Compound	Space group	System	Method	Volume [Å³ per atom]
SrPtAs2O5	Pmmn	-	r²SCAN	16
BaSrIn2Se5	Cc	-	r²SCAN	33
CoPd3Cu4	Im-3m	-	r²SCAN	13
BiCuNi2O6	Pc	-	r2SCAN+U+rVV10	10
Ba4Ag2PbBi2Po2Te4	R-3m	-	r2SCAN+rVV10	39
RuReO4	Pnc2	-	r²SCAN	10
Ru15O32	Fmmm	-	r²SCAN	11
Mg3Au2Al5	I4/mmm	-	r²SCAN	19
Ga2Mo3N6	P6_3/mcm	-	r²SCAN	10
LiCuMg3Se4	P-43m	spin-unpolarized	r²SCAN	24
CsNi3Ag5	P4/nmm	-	r²SCAN	19
Cu2Zn3O4	Pmc2_1	-	r²SCAN	12